[PBEsol] ordered Mo0.75W0.25Te2, atomically thin sheet: D(E) averaged from about 0.4 eV below to about 0.4 eV above EF = 0.271 states/eV per atom, enthalpy of mixing from the two-dimensional end members MoTe2 and WTe2 of the same structure type = -0.473 meV atom⁻¹
[PBEsol] Ti2HfCN2 (space group P3m1), neutral N vacancy (next to 3 Hf and 3 Ti), 24-atom cell: D(E) averaged from about 0.4 eV below to about 0.4 eV above EF = 0.351 states/eV per atom
[GFN1-xTB (tight binding)] C4NbSi3 (space group P3m1): D(E) averaged from about 0.4 eV below to about 0.4 eV above EF = 0.426 states/eV per atom
[PBE] CNb (space group Immm): D(E) averaged from about 0.4 eV below to about 0.4 eV above EF = 0.370 states/eV per atom, orientationally averaged unscreened plasma frequency = 7.439 eV, ρ0λ averaged over transport directions = 7.187 10⁻¹⁶ Ω m²
[RPBE] HfTa2Mo2C5 (space group C2/m), neutral Ta vacancy, 30-atom cell: D(E) averaged from about 0.4 eV below to about 0.4 eV above EF = 0.368 states/eV per atom
[LAK] MoS2Te2Ti (space group P3m1): D(E) averaged from about 0.4 eV below to about 0.4 eV above EF = 0.320 states/eV per atom
[SCAN] rhombohedral Sb (space group R-3m), at a (0001) biaxial strain of -1% (remark: doubtful): D(E) averaged from about 0.4 eV below to about 0.4 eV above EF = 0.215 states/eV per atom
[PBE] HfN3TiZr (space group C2): D(E) averaged from about 0.4 eV below to about 0.4 eV above EF = 0.379 states/eV per atom
[PBE] Co2Si-type GeNi2, Si atom occupying a Ge lattice site, 12.5% Si-doped: D(E) averaged from about 0.4 eV below to about 0.4 eV above EF = 0.487 states/eV per atom
[r2SCAN] CLuRu3 (space group Cmmm), +2.4% biaxial strain in the (110) plane, indexed on the ordered cell: D(E) averaged from about 0.4 eV below to about 0.4 eV above EF = 0.724 states/eV per atom
[PBEsol] CoCu (space group P63/mmc): D(E) averaged from about 0.4 eV below to about 0.4 eV above EF = 1.015 states/eV per atom, spin polarization around the Fermi energy = -63.24 %, maximum local spin moment = 1.505 μ_B
[LDA] CHfNNb (space group R3m), neutral interstitial O, supercell size: 28 atoms: D(E) averaged from about 0.4 eV below to about 0.4 eV above EF = 0.302 states/eV per atom